| Crystal | Symmetry | Functional | Result |
|---|---|---|---|
| orthorhombic Ca₅P₄ | No. 64 | r²SCAN | incompressibility 55 GPa |
| tetragonal Sc₂Ru₅GaSi₂ | No. 127 | r²SCAN | ħω_p (intraband, unscreened) 3.49 eV; lowest principal unscreened plasma frequency 2.56 eV; lowest-energy plasmon 20.40 eV; solar energy absorption of an opaque layer 50 %; daylight transmittance of a 10 nm film 26 %; energy width ΔE of the hyperbolic window 0.00 eV |
| monoclinic Y₄CoInGe₄ | No. 12 | r²SCAN | magnetic moment per atom 0.0 μ_B/atom |
| orthorhombic Ba₂MgAl | No. 63 | r²SCAN | Ba-5d N(E_F) per eV per Ba atom 0.81; Al-3p N(E_F) per eV per Al atom 0.46 |